First-principles data

r2SCAN predicts that HfZrBi (P4/nmm) has a lightness (L*) of 76, an a* (CIELAB colour) of 0.00, a CIELAB b* (+ yellow, − blue) of 1 and a C* (CIELAB color) of 1.